AgTaHf (space group P4/nmm) was studied in PBEsol, where its atomic volume equals 18.4 Å³/atom.
Within PET-MAD-S 1.6 (machine-learned potential), SrRaSTe (space group R3m) (uniaxially strained by +3% along [0001], zero transverse strain) is found to have an energy difference ΔE with respect to the unstrained lattice of 5.187 meV per atom and a longitudinal stress in uniaxial tension (+) or compression (−) of 1.523 GPa.
Within HSE03, SnSiP2 (space group I-42d) is found to have an atomic volume of 21.4 Å³/atom.
Within r2SCAN, MoV2N (space group P4/nmm) is found to have a computed band gap of 0.00 eV.
Within PBEsol, MgCa2S3 (space group P-3m1) is found to have a harmonic mean of the directional hole effective masses of 0.502 mₑ, a Voigt–Reuss–Hill shear modulus of 42.50 GPa, an E_Hill of 105.1 GPa, a c11 of 119.1 GPa and a c12 of 38.43 GPa.
Al2Ti6N (space group Fm-3m) was studied in MACE-MPA-0 (machine-learned potential), where its atomic volume equals 15.2 Å³/atom.
Si7C (space group P-4m2) (at 10 GPa) was studied in HSE06, where its atomic volume equals 16.0 Å³/atom.
Within rSCAN, Al6AuBa (space group P4/mmm) is found to have an atomic volume of 21.2 Å³/atom.
YOBr (yttrium oxybromide) (space group R-3m) was studied in r²SCAN+rVV10, where its atomic volume equals 20.8 Å³/atom.
Within HSE06, Cu3S (space group Cmcm) (remark: doubtful: it relaxed to a cell whose proportions differ from the given one's by over 8%) is found to have an E_form of 0.03 eV/atom.
hexagonal tungsten disilicide (uniaxial strain ∥ [1-100]: +1%) was studied in MACE-MPA-0 (machine-learned potential), where its energy difference ΔE with respect to the unstrained lattice equals 1.923 meV per atom and its longitudinal stress in uniaxial tension (+) or compression (−) equals 4.549 GPa.
B2NAs (space group P-4m2) (uniaxial strain ∥ [001]: +0.8%) was studied in r2SCAN (remark: without LO-TO splitting), where its top zone-centre optical mode equals 859 1/cm.
A15 AuV3 was studied in PBEsol+SOC, where its average DOS within approximately ±0.4 eV of the Fermi level equals 1.432 states/eV per atom.
Within HSE06, Zn3MgTe4 (space group R3m) (remark: without LO-TO splitting) is found to have a top zone-centre optical mode of 281 1/cm.
Within r2SCAN, Bi2GeO5 (space group Cmc2_1) (biaxially strained by +0.75% in the (100) plane) is found to have an energy difference ΔE with respect to the unstrained lattice of 0.535 meV per atom and an avg. in-plane stress (+ = tension) of 0.756 GPa.
Within vdW-DF3-opt2, Al2Pd2VTa (space group P-4m2) is found to have a c44 of 66.50 GPa, a Voigt-Reuss-Hill Poisson ratio ν_VRH of 0.333, a longitudinal wave speed cL in a polycrystal of 5.317 km/s, a S-wave velocity of the polycrystalline material of 2.662 km/s and a Debye temperature (elastic) of 343.4 K.